At the DFT-HSE06 level, a neutral tellurium-on-lead antisite defect (Te_Pb) (site 2 of 4) in Pb₂SnS₂Te (P3m1, No. 156) (36-atom simulation cell) shows a mean outward shift of the defect site's first shell of neighbours of -0.007 Å and a largest shift of a host atom of 0.516 Å.

At the DFT-HSE06 level, MgAu₄Zn₂Al (R3̄m, No. 166) (remark: doubtful: it includes the strain energy of another functional's geometry) shows a formation energy of -0.37 eV per atom.

According to DFT-HSE06, a neutral tantalum-on-zirconium antisite defect (Ta_Zr) (site 1 of 2) in a sheet of Zr₂TaSnSe₈ (36-atom simulation cell) has a density of states within about 0.4 eV of the Fermi level of 0.154 states/eV per atom.

According to OFR2, RbZnAuTe₂ (Cmme, No. 67) (remark: doubtful: it includes the strain energy of another functional's geometry) has a formation energy of -0.57 eV per atom.

According to HSE12s+SOC, VAl12 (Im-3) has a density of states within about 0.4 eV of the Fermi level of 0.406 states/eV per atom.

According to r2SCAN0, Ir substituting for Al in WAlO4 (C2/m) (1 in 8) has a calculated widest gap near the Fermi level of 2.926 eV and a calculated gap between filled and empty levels of 2.926 eV.

According to PET-OMat-S (machine-learned potential), Ga₂Al₆N₄SbAs₃ (Cm, No. 8) has a formation energy of -0.41 eV per atom.

According to M11, a magnesium dopant on a zinc site (Mg_Zn) in Cd₃ZnSe₄ (Pmm2, No. 25) (1 out of 4) has a calculated widest gap near the Fermi level of 6.242 eV and a calculated gap between filled and empty levels of 6.242 eV.